Q: What does HISS give for the (11-20) face of hexagonal BaCuBi [P-6m2, hexagonal] (9.3 Å thick film)?
A: The computed band gap is 0.90 eV.